Calculated properties

At the r²SCAN level, Au2N4Zr5 [P-3m1, no. 164] shows a net magnetization of 0.00 μ_B/atom. According to r²SCAN, HgMg2Rh2 [Cmcm, no. 63] has a net magnetization of 0.00 μ_B/atom. At the r²SCAN level, Ca7O10Sc2 [Cmcm, no. 63] shows a net magnetization of 0.00 μ_B/atom. According to r²SCAN, ordered CdSe0.75S1.25 [R3, no. 146] has a net magnetization of 0.00 μ_B/atom. At the r²SCAN level, B144O23Ru [P3m1, no. 156] shows a net magnetization of 0.00 μ_B/atom. At the r²SCAN level, GdO16WZr6 [I422, no. 97] (remark: the magnetic order is undecided) shows a net magnetization of 0.33 μ_B/atom. According to r²SCAN, Ni2Pt7 [I4/mmm, no. 139] has a net magnetization of 0.51 μ_B/atom. At the r²SCAN level, K2(NO2)(NO3) [P21/m] shows a net magnetization of 0.00 μ_B/atom. At the r²SCAN level, IrSnTe2Zr2 [P-4m2, no. 115] shows a net magnetization of 0.00 μ_B/atom. According to r²SCAN, BaCd2Pd2 [I4/mmm, no. 139] has a net magnetization of 0.00 μ_B/atom. According to HSE, ordered Hg17.5Cd0.5O19 [P1, no. 1] has a net magnetization of 0.00 μ_B/atom. At the r2SCAN+rVV10 level, IrLaSe3 [Pnma, no. 62] shows a net magnetization of 0.00 μ_B/atom. At the r²SCAN level, MgPt [R-3m] shows a net magnetization of 0.00 μ_B/atom. At the r2SCAN+rVV10 level, Cs3S10Sc6 [Pm, no. 6] shows a net magnetization of 0.00 μ_B/atom. At the r²SCAN level, Pt3AgSn6 [P-3m1] shows a net magnetization of 0.00 μ_B/atom. According to r2SCAN+rVV10, AlCa2O6Sb [P21/c, no. 14] has a net magnetization of 0.00 μ_B/atom.